Calculated properties

compound; space group; case; functional; result
Cr2RhIr; P63/mmc; kelvin: 600; PBEsol+DMFT at 600 K, paramagnetic; charge gap of the paramagnetic DMFT solution 0.0 eV
ThMnSbN; P4/nmm, no. 129; double counting: following, kelvin: 600; PBEsol+DMFT at 600 K, paramagnetic; "charge gap of the paramagnetic DMFT solution 0.7 eV; largest long-time local moment (z component, paramagnetic DMFT) 4.6 μ_B; max. local √⟨m_z²⟩ (DMFT) 4.65 μ_B"
Ba2Mn2CuAlP4; P-4m2, no. 115; double counting: following, kelvin: 600; PBEsol+DMFT at 600 K, paramagnetic; "charge gap of the paramagnetic DMFT solution 0.0 eV; largest long-time local moment (z component, paramagnetic DMFT) 4.3 μ_B; max. local √⟨m_z²⟩ (DMFT) 4.39 μ_B"
CrVO3; R-3; double counting: following, kelvin: 600; PBEsol+DMFT at 600 K, paramagnetic; "charge gap of the paramagnetic DMFT solution 0.7 eV; largest long-time local moment (z component, paramagnetic DMFT) 2.9 μ_B"
MoKrI3; P63/mmc, no. 194; double counting: following, kelvin: 600; PBEsol+DMFT at 600 K, paramagnetic; "charge gap of the paramagnetic DMFT solution 0.0 eV; largest long-time local moment (z component, paramagnetic DMFT) 2.4 μ_B; max. local √⟨m_z²⟩ (DMFT) 2.75 μ_B"
Mn2CoH7; Imm2; double counting: fixed, kelvin: 600; PBEsol+DMFT at 600 K with a fixed double counting, paramagnetic; "charge gap of the paramagnetic DMFT solution 0.3 eV; largest long-time local moment (z component, paramagnetic DMFT) 4.1 μ_B; max. local √⟨m_z²⟩ (DMFT) 4.18 μ_B"
Ti3VO8; Cmmm, no. 65; u: 8.3, double counting: following, kelvin: 600; PBEsol+DMFT at 600 K with U = 8.3 eV, paramagnetic; "charge gap of the paramagnetic DMFT solution 0.5 eV; largest long-time local moment (z component, paramagnetic DMFT) 1.0 μ_B; max. local √⟨m_z²⟩ (DMFT) 1.53 μ_B"
LiMoO3; R3c, no. 161; double counting: following, kelvin: 600; PBEsol+DMFT at 600 K, paramagnetic; "charge gap of the paramagnetic DMFT solution 0.0 eV; DMFT mass enhancement 1.2; DMFT Sommerfeld coefficient per mole of formula units 5.2 mJ/(mol K²); largest long-time local moment (z component, paramagnetic DMFT) 0.2 μ_B; max. local √⟨m_z²⟩ (DMFT) 1.62 μ_B"
MnThI6; R3, no. 146; double counting: following, kelvin: 600; PBEsol+DMFT at 600 K, paramagnetic; "charge gap of the paramagnetic DMFT solution 2.8 eV; largest long-time local moment (z component, paramagnetic DMFT) 4.8 μ_B; max. local √⟨m_z²⟩ (DMFT) 4.86 μ_B"
Ti2Fe3Al; P63/mmc, no. 194; double counting: fixed, kelvin: 600; PBEsol+DMFT at 600 K with a fixed double counting, paramagnetic; "charge gap of the paramagnetic DMFT solution 0.0 eV; DMFT mass enhancement 2.4; DMFT Sommerfeld coefficient per mole of formula units 99.9 mJ/(mol K²); largest long-time local moment (z component, paramagnetic DMFT) 1.0 μ_B; max. local √⟨m_z²⟩ (DMFT) 1.99 μ_B"
CrFeSi2; P21; double counting: fixed, kelvin: 600; PBEsol+DMFT at 600 K with a fixed double counting, paramagnetic; "charge gap of the paramagnetic DMFT solution 0.0 eV; DMFT mass enhancement 1.6; DMFT Sommerfeld coefficient per mole of formula units 17.3 mJ/(mol K²); long-time μ_loc (DMFT) 0.7 μ_B; DMFT local moment μ_loc (instantaneous) 2.03 μ_B"
Zr2CrFeGe2; P21/m, no. 11; double counting: fixed, kelvin: 600; PBEsol+DMFT at 600 K with a fixed double counting, paramagnetic; "charge gap of the paramagnetic DMFT solution 0.0 eV; long-time μ_loc (DMFT) 2.7 μ_B; DMFT local moment μ_loc (instantaneous) 3.22 μ_B"
Co3TeSe2; Pmmn, no. 59; double counting: fixed, kelvin: 600; PBEsol+DMFT at 600 K with a fixed double counting, paramagnetic; "charge gap of the paramagnetic DMFT solution 0.0 eV; DMFT mass enhancement 1.7; DMFT Sommerfeld coefficient per mole of formula units 33.5 mJ/(mol K²); largest long-time local moment (z component, paramagnetic DMFT) 0.6 μ_B; max. local √⟨m_z²⟩ (DMFT) 1.63 μ_B"
Y5Zr3Ni16As12; P-62m, no. 189; -; PBEsol+DMFT at 600 K with a fixed double counting, paramagnetic; "charge gap of the paramagnetic DMFT solution 0.0 eV; DMFT mass enhancement 1.3; DMFT Sommerfeld coefficient per mole of formula units 53.8 mJ/(mol K²); max. local √⟨m_z²⟩ (DMFT) 0.99 μ_B; largest long-time local moment (z component, paramagnetic DMFT) 0.1 μ_B"
Ba2Fe2OSe2F2; I4/mmm, no. 139; double counting: following, kelvin: 600; PBEsol+DMFT at 600 K, paramagnetic; "charge gap of the paramagnetic DMFT solution 2.2 eV; largest long-time local moment (z component, paramagnetic DMFT) 3.8 μ_B; max. local √⟨m_z²⟩ (DMFT) 3.84 μ_B"
BeFeF5; Cmc21, no. 36; double counting: following, kelvin: 600; PBEsol+DMFT at 600 K, paramagnetic; "charge gap of the paramagnetic DMFT solution 5.5 eV; largest long-time local moment (z component, paramagnetic DMFT) 4.8 μ_B; max. local √⟨m_z²⟩ (DMFT) 4.83 μ_B"